In3AlAs4 in P-43m, Mn on In's site, an ordered alloy
functional: r²SCAN+rVV10
net atomic charge of Mn from Bader analysis, defect charge state 0: 0.95 e
net atomic charge of Mn from Bader analysis, defect charge state -1: 0.95 e